Calculated properties

* interstitial oxygen near the interface between amorphous HfO2 and monolayer MoS2, 0.0 Å into the monolayer MoS2 from interface 2, bonded to 1 Hf + 1 S at charge 0, bonded to 1 Hf + 1 S at charge -2: HSE06+D3(BJ) (remark: one site in one model; shallow levels aren't counted; includes a wider rearrangement of the stack) thermodynamically stable charge state for a Fermi energy at the VBM of single-layer MoS2 0.00 e, stable defect charge at EC − EF = 0 in 1L MoS2 -2 e
* sulfur vacancy near the interface between hexagonal BN and monolayer MoS2, distance to interface 1 = 1.5 Å, in 1L-MoS2: HISS (remark: one site in one model; shallow levels aren't counted; the defect moves or rebonds away from this site; includes a wider rearrangement of the stack; a broken-symmetry spin state) thermodynamically stable charge state for a Fermi energy at the VBM of single-layer MoS2 1 e, stable defect charge at EC − EF = 0 in 1L MoS2 -1 e
* singly coordinated O bonded to one Si near the a-SiO2/monolayer MoS2 interface, at a depth of 0.8 Å in amorphous SiO2 from interface 2: HSE06+D3(BJ) (remark: one site in one model; shallow levels aren't counted; includes a wider rearrangement of the stack) thermodynamically stable charge state for a Fermi energy at the VBM of single-layer MoS2 1 e, stable defect charge at EC − EF = 0 in 1L MoS2 -1 e